Calculated properties

* scandium gallium aluminum nitride ScGa$_{2}$Al$_{3}$N$_{6}$ [Cm, monoclinic]: PBEsol hole effective mass m$_{h}$* harmonically averaged over directions 1.614 mₑ